Computed values

| Compound | System | Method | Remark | Reactive sticking coefficient at 300 °C (log10) |
|---|---|---|---|---|
| reaction Pt(CH3)2(CO)2* → Pt(CH3)2(CO)* + CO* on Si-terminated PtSi(011) (axes b < a < c) precovered with 17.7 Pt per nm² | 1.58 nm² surface supercell | harmonic transition-state theory on r²SCAN+rVV10//rev-vdW-DF2 | the same calculation in rev-vdW-DF2 missed its lab check on clean surfaces' barriers; may be too fast, as any rise to the separated fragments isn't counted | 0.0 |